formula	system	method	remark	C_Q(¹⁷O) [MHz]
underdense amorphous InGaZnO$_{4}$ of density 4.75 g/cm³	O atom (bonded to 1 Ga and 2 Zn at 1.81 to 1.92 Å) (the higher in coupling of 2 such), pristine structure from quench run 4	r²SCAN with semicore states	such values missed their lab check; a learned potential made the glass	4.84